DFT results

Task: estimate the binary-encounter-Bethe (BEB) theory on Hartree-Fock orbitals with an ωB97M-V threshold result for gaseous GeMeBr2 (name: dibromo(methyl)germanium) (remark: not checked against measurements).
Answer: total electron-impact ionization cross section at 70 eV 14.0 Å², total electron-impact ionization cross section at 100 eV 13.1 Å², total electron-impact ionization cross section at 200 eV 9.82 Å², total electron-impact ionization cross section at 500 eV 5.50 Å² and total electron-impact ionization cross section at 1000 eV 3.27 Å²

Q: What does binary-encounter-Bethe (BEB) theory on Hartree-Fock orbitals with an ωB97M-V threshold give for gaseous TiCl2(OtBu) (name: (tert-butoxo)dichlorotitanium) (remark: not checked against measurements; Hartree-Fock's electronic state may differ from DFT's)?
A: The total electron-impact ionization cross section at 70 eV is 21.0 Å², the total electron-impact ionization cross section at 100 eV is 20.6 Å², the total electron-impact ionization cross section at 200 eV is 16.5 Å², the total electron-impact ionization cross section at 500 eV is 9.75 Å² and the total electron-impact ionization cross section at 1000 eV is 5.93 Å².

Task: estimate the binary-encounter-Bethe (BEB) theory on Hartree-Fock orbitals with an ωB97M-V threshold result for gaseous SeMeBr (name: bromo(methyl)selenium) (remark: not checked against measurements).
Answer: total electron-impact ionization cross section at 70 eV 11.1 Å², total electron-impact ionization cross section at 100 eV 10.4 Å², total electron-impact ionization cross section at 200 eV 7.82 Å², total electron-impact ionization cross section at 500 eV 4.39 Å² and total electron-impact ionization cross section at 1000 eV 2.61 Å²

Task: estimate the binary-encounter-Bethe (BEB) theory on Hartree-Fock orbitals with an ωB97M-V threshold result for gaseous HfCl2 (name: hafnium dichloride) (remark: not checked against measurements; Hartree-Fock's electronic state may differ from DFT's).
Answer: total electron-impact ionization cross section at 70 eV 10.9 Å², total electron-impact ionization cross section at 100 eV 10.4 Å², total electron-impact ionization cross section at 200 eV 7.93 Å², total electron-impact ionization cross section at 500 eV 4.54 Å² and total electron-impact ionization cross section at 1000 eV 2.72 Å²

Task: estimate the binary-encounter-Bethe (BEB) theory on Hartree-Fock orbitals with an ωB97M-V threshold result for gaseous MgEt(NH2) (name: amido(ethyl)magnesium) (remark: not checked against measurements).
Answer: total electron-impact ionization cross section at 70 eV 11.6 Å², total electron-impact ionization cross section at 100 eV 11.1 Å², total electron-impact ionization cross section at 200 eV 8.53 Å², total electron-impact ionization cross section at 500 eV 4.89 Å² and total electron-impact ionization cross section at 1000 eV 2.94 Å²

Q: What does binary-encounter-Bethe (BEB) theory on Hartree-Fock orbitals with an ωB97M-V threshold give for gaseous GeH3(NMe2) (name: (dimethylamino)germane) (remark: not checked against measurements)?
A: The total electron-impact ionization cross section at 70 eV is 12.3 Å², the total electron-impact ionization cross section at 100 eV is 11.8 Å², the total electron-impact ionization cross section at 200 eV is 9.19 Å², the total electron-impact ionization cross section at 500 eV is 5.30 Å² and the total electron-impact ionization cross section at 1000 eV is 3.19 Å².

Q: What does binary-encounter-Bethe (BEB) theory on Hartree-Fock orbitals with an ωB97M-V threshold give for gaseous GaCl2(Me-amd) (name: dichloro(N,N'-dimethylacetamidinato)gallium) (remark: not checked against measurements)?
A: The total electron-impact ionization cross section at 70 eV is 21.8 Å², the total electron-impact ionization cross section at 100 eV is 21.4 Å², the total electron-impact ionization cross section at 200 eV is 17.2 Å², the total electron-impact ionization cross section at 500 eV is 10.4 Å² and the total electron-impact ionization cross section at 1000 eV is 6.37 Å².

Task: estimate the binary-encounter-Bethe (BEB) theory on Hartree-Fock orbitals with an ωB97M-V threshold result for gaseous NbO(NH2)3 (name: triamidooxoniobium) (remark: not checked against measurements; Hartree-Fock's electronic state may differ from DFT's; a structure keeps a stray imaginary mode).
Answer: total electron-impact ionization cross section at 70 eV 12.9 Å², total electron-impact ionization cross section at 100 eV 12.9 Å², total electron-impact ionization cross section at 200 eV 10.6 Å², total electron-impact ionization cross section at 500 eV 6.44 Å² and total electron-impact ionization cross section at 1000 eV 3.96 Å²

Q: What does binary-encounter-Bethe (BEB) theory on Hartree-Fock orbitals with an ωB97M-V threshold give for gaseous GaCl2(OPh) (name: dichloro(phenoxo)gallium) (remark: not checked against measurements)?
A: The total electron-impact ionization cross section at 70 eV is 21.4 Å², the total electron-impact ionization cross section at 100 eV is 21.1 Å², the total electron-impact ionization cross section at 200 eV is 17.0 Å², the total electron-impact ionization cross section at 500 eV is 10.2 Å² and the total electron-impact ionization cross section at 1000 eV is 6.30 Å².

Task: estimate the binary-encounter-Bethe (BEB) theory on Hartree-Fock orbitals with an ωB97M-V threshold result for gaseous PH2(NEtMe) (name: (ethylmethylamino)phosphine) (remark: not checked against measurements).
Answer: total electron-impact ionization cross section at 70 eV 14.5 Å², total electron-impact ionization cross section at 100 eV 14.0 Å², total electron-impact ionization cross section at 200 eV 11.0 Å², total electron-impact ionization cross section at 500 eV 6.36 Å² and total electron-impact ionization cross section at 1000 eV 3.83 Å²

Q: What does binary-encounter-Bethe (BEB) theory on Hartree-Fock orbitals with an ωB97M-V threshold give for gaseous TaFCl3 (name: trichlorofluorotantalum) (remark: not checked against measurements; Hartree-Fock's electronic state may differ from DFT's)?
A: The total electron-impact ionization cross section at 70 eV is 13.3 Å², the total electron-impact ionization cross section at 100 eV is 13.1 Å², the total electron-impact ionization cross section at 200 eV is 10.6 Å², the total electron-impact ionization cross section at 500 eV is 6.28 Å² and the total electron-impact ionization cross section at 1000 eV is 3.83 Å².

Task: estimate the binary-encounter-Bethe (BEB) theory on Hartree-Fock orbitals with an ωB97M-V threshold result for gaseous NHiPr (name: isopropylaminyl radical) (remark: not checked against measurements; its ionization threshold is unsure).
Answer: total electron-impact ionization cross section at 70 eV 9.82 Å², total electron-impact ionization cross section at 100 eV 9.69 Å², total electron-impact ionization cross section at 200 eV 7.80 Å², total electron-impact ionization cross section at 500 eV 4.61 Å² and total electron-impact ionization cross section at 1000 eV 2.80 Å²